{"compound": "hexagonal GeO₂", "system": "missing Ge atom, charge -1, spin 1/2, about C1 symmetry, nucleus: Ge with 4 O at 1.74 to 1.77 Å, 1.77 Å from the atom with the most spin", "method": "r2SCAN on HSE06 geometries", "remark": "this charge is never the stable one", "⁷³Ge quadrupolar coupling constant [MHz]": 7.56, "Voronoi spin population of the atom [electrons]": -0.009}
{"compound": "β-Si₃N₄", "space_group": "P6₃/m, hexagonal", "system": "Ge-O pair (Ge_Si–Oᵢ), charge -1, spin 1/2, about C1 symmetry, nucleus: Ge with 4 N at 1.82 to 1.83 Å, part of the defect, 2.71 Å from the atom with the most spin", "method": "DFT-HSE06", "remark": "this charge is never the stable one", "⁷³Ge quadrupolar coupling constant [MHz]": 11.0, "η": 0.49, "Voronoi spin population of the atom [electrons]": -0.004, "p-orbital spin population in the atom's PAW sphere [electrons]": -0.002}
{"compound": "alpha-Al₂O₃", "system": "Ge-vacancy pair (Ge_Al–v_Al), charge -1, spin 1/2, about C1 symmetry, nucleus: Ge with 6 O at 1.84 to 1.95 Å, part of the defect, 5.46 Å from the atom with the most spin", "method": "PBEsol on HSE06 geometries", "⁷³Ge quadrupolar coupling constant [MHz]": -6.98, "Voronoi spin population of the atom [electrons]": 0.000}